Pt<sub>2</sub>In<sub>3</sub> [P-3m1, trigonal], substitutional Sn on the In site (11-fold site), 1 in every 18 substituted by HSE06 → substitution energy E<sub>sub</sub> 0.31 eV
GaInAs2 [Pmc21] by HSE06 → unit-cell edge length a 4.145 Å, cell parameter along the b axis 7.215 Å, cell parameter along the c axis 6.837 Å, crystal density 5.431 g/cc, average nearest-neighbor distance ⟨d<sub>NN</sub>⟩ 2.505 Å, minimum interatomic distance 2.458 Å
Ti4SnC2Se [P-6m2], neutral Se-on-Ti antisite (site 1 of 2), 32-atom cell, from the pure elements by HSE06 (remark: doubtful: it includes the strain energy of another functional's geometry) → E<sub>form</sub> 6.50 eV
triclinic CaSi<sub>2</sub>O<sub>5</sub>, substitutional In on the Si site (site 5 of 5), 1 in every 8 substituted by DD-r2SCANH → calculated E<sub>LUMO</sub> − E<sub>HOMO</sub> 4.628 eV, net magnetic moment of the simulation cell (spin only) 1 Bohr magnetons, maximum spin magnetic moment on a single atom 0.650 Bohr magnetons
CaPb<sub>2</sub>O<sub>2</sub>Cl<sub>2</sub>, atomically thin sheet by GGA-PBEsol → calculated largest energy gap near the Fermi level 3.083 eV, calculated E<sub>LUMO</sub> − E<sub>HOMO</sub> 3.083 eV
zircon-type ZrSiO<sub>4</sub>, substitutional Se on the Si site, 1 in every 6 substituted by r²SCAN (remark: doubtful) → substitution energy E<sub>sub</sub> 8.68 eV
MoRu3Ni2 [Amm2] by PET-OMat-S (machine-learned potential) (remark: without LO-TO splitting) → highest Γ-point phonon frequency 245 cm⁻¹
TaAu<sub>5</sub> [Amm2, orthorhombic] by LDA (remark: doubtful: it includes the strain energy of another functional's geometry) → formation energy 0.00 eV per atom
WMo<sub>8</sub>Pt<sub>3</sub> [P2/m, monoclinic] by r2SCAN+SOC → mean density of states in a window of roughly ±0.4 eV centred on E<sub>F</sub> 0.797 states/eV per atom
Ga<sub>6</sub>As<sub>5</sub>Sb [Pm, monoclinic], neutral vacant Ga site (site 6 of 6), relative to the pure elements, supercell of 48 atoms by MACE-MPA-0 (machine-learned potential) → E<sub>form</sub> 1.60 eV
Ac<sub>2</sub>CoSnO<sub>6</sub> [C2/m, monoclinic], neutral vacant Ac site, supercell size: 30 atoms by CAM-B3LYP (remark: not the ground state) → calculated largest energy gap near the Fermi level 5.415 eV, calculated E<sub>LUMO</sub> − E<sub>HOMO</sub> 5.415 eV, net magnetic moment of the simulation cell (spin only) 12 Bohr magnetons, maximum spin magnetic moment on a single atom 3.169 Bohr magnetons
Sc2SbTe [R-3m], neutral Te-on-Sc antisite, 28-atom cell by HISS → mean density of states in a window of roughly ±0.4 eV centred on E<sub>F</sub> 0.290 states/eV per atom
ThPtIn [P-62m] by r²SCAN → cell volume per atom 23.3 Å3/atom
GdSi [Pnma, orthorhombic], (010) facet, thickness t = 5.8 Å by HSE06 (remark: doubtful: it includes the strain energy of another functional's geometry) → surface energy γ 1.14 J/m^2
Tl2ZrSe3 [P21/m], neutral Se vacancy (3-fold site), 24-atom cell by HSE06 → calculated largest energy gap near the Fermi level 1.192 eV, calculated E<sub>LUMO</sub> − E<sub>HOMO</sub> 0.383 eV
La<sub>4</sub>Se<sub>3</sub>S<sub>5</sub> [P1, triclinic] by HSE06 → crystal density 5.469 g/cc, average nearest-neighbor distance ⟨d<sub>NN</sub>⟩ 2.703 Å, unit-cell edge length a 4.175 Å, cell parameter along the b axis 8.311 Å, cell parameter along the c axis 8.336 Å, nearest-neighbor distance averaged over Se atoms 2.504 Å
Si4Ge3Sn [Cmm2], Co substituting for Si (next to 1 Ge, 2 Si and 1 Sn), 1 in 16 by GGA-PBEsol (remark: doubtful) → net magnetic moment of the simulation cell (spin only) 0.382 Bohr magnetons, maximum spin magnetic moment on a single atom 0.097 Bohr magnetons
GdSbO4 [P2/c] by HSE06 → magnetization M 1.17 μB per atom
Heusler MgNi<sub>2</sub>Sb by HSE06 → mean density of states in a window of roughly ±0.2 eV centred on E<sub>F</sub> 0.293 states/eV per atom, Fermi velocity averaged over the Fermi surface 8.795 10⁵ m/s
VMoO<sub>5</sub> [P4/n, tetragonal], substitutional K on the Mo site, 1 in every 4 substituted by r2SCAN-L → mean density of states in a window of roughly ±0.4 eV centred on E<sub>F</sub> 0.370 states/eV per atom, spin polarization near the Fermi level -35.55 %, net magnetic moment of the simulation cell (spin only) 1 Bohr magnetons, maximum spin magnetic moment on a single atom 0.112 Bohr magnetons
LiErS<sub>2</sub> [R-3m, rhombohedral], (11-20) facet, thickness t = 3.9 Å by HSE06 (remark: doubtful: this k-mesh is coarse for a metal) → IP 6.18 eV
SrLa<sub>2</sub>InN [P4/mmm, tetragonal], neutral La antisite on the Sr site, supercell size: 30 atoms by GGA-PBEsol → mean density of states in a window of roughly ±0.4 eV centred on E<sub>F</sub> 0.615 states/eV per atom
Pt<sub>3</sub>Cu [P4/mmm, tetragonal] by HISS → mean density of states in a window of roughly ±0.2 eV centred on E<sub>F</sub> 0.896 states/eV per atom, Fermi velocity averaged over the Fermi surface 4.923 10⁵ m/s
InAt<sub>3</sub> [C2/m, monoclinic] by rVV10 (remark: without LO-TO splitting) → highest Γ-point phonon frequency 133 cm⁻¹
PtSSe [P3m1], neutral Se-on-Pt antisite (next to 6 S), 36-atom cell by r2SCAN+rVV10 → mean radial displacement of the defect's first coordination shell (positive outward) 0.138 Å, greatest distance moved by any host atom 0.154 Å
pseudobrookite-type Al<sub>2</sub>TiO<sub>5</sub>, substitutional Zr on the Ti site, 1 in every 6 substituted by r²SCAN → substitution energy E<sub>sub</sub> -0.38 eV
SrTaNO<sub>2</sub> [Pm, monoclinic], neutral vacant O site (site 2 of 6), supercell size: 30 atoms by HSE06 → calculated largest energy gap near the Fermi level 0.911 eV, calculated E<sub>LUMO</sub> − E<sub>HOMO</sub> 0.789 eV, net magnetic moment of the simulation cell (spin only) 0.000 Bohr magnetons, maximum spin magnetic moment on a single atom 0.000 Bohr magnetons [expt.: undoped SrTaNO2 (perovskite, I4/mcm): optical gap = 2.1 eV (powder, 298 K, diffuse reflectance onset)]
MnPt8 [I4/mmm] by PBEsol+DMFT → largest paramagnetic-state d-shell local moment at long times 3.895 Bohr magnetons, max. d-shell μ<sub>inst</sub> 4.008 Bohr magnetons
Ru<sub>2</sub>Co<sub>2</sub>CuAl<sub>5</sub> [P4/mmm, tetragonal], (101) facet, thickness t = 11.6 Å by GGA-PBEsol → surface energy γ 2.78 J/m^2
LiErNiSn [F-43m, cubic] by GGA-PBEsol → unit-cell edge length a 6.458 Å, crystal density 8.671 g/cc, average nearest-neighbor distance ⟨d<sub>NN</sub>⟩ 2.796 Å, mean separation ⟨d⟩ between erbium and its 8 closest neighbors 2.796 Å
YAu, (100)-oriented film, t ≈ 11 Å, outermost Au atoms replaced with Pd by HSE06 → workfunction 3.41 eV
CsZn4P3 [P4/mmm], point defect Ge_P (8-fold site), 1/12 substitution by r²SCAN → substitution energy E<sub>sub</sub> 1.16 eV